First-principles data

[HSEsol] rhombohedral Ca-Mg compound Ca4Mg3(11-20) in R-3, #148, thickness t = 14.9 Å: density of states within about 0.2 eV of the Fermi energy = 0.779 states/eV per atom
[HSE] tetragonal W-Ni-Zn compound WNi3Zn2 in P4/mmm, #123: density of states within about 0.2 eV of the Fermi energy = 0.394 states/eV per atom
[TASK] Y5GeTe4, (001) thin film, ~9 Å thick, outermost Y replaced by Lu: density of states within about 0.2 eV of the Fermi energy = 0.339 states/eV per atom
[HISS] tetragonal Mg-Hf-Ga compound Mg2HfGa5(100) in I4/mmm, #139, thickness t = 4.0 Å: density of states within about 0.2 eV of the Fermi energy = 0.519 states/eV per atom